DFT results

Ra2CeReO6 in Fm-3m was studied in r²SCAN+U, where its nearest neighbours (Re–O) equals 2.01 Å, its nearest neighbours (Ce–O) equals 2.27 Å and its nearest neighbours (Ra–O) equals 3.03 Å.